Simulation summary

DFT (PBEsol) run on MgSc4Ir2Cu (space group R-3m, No. 166), Ir_Sc^× (next to 1 Cu, 4 Ir, 3 Mg and 6 Sc), 32-atom cell, chemical potentials of the pure elements finished: formation energy = 0.54 eV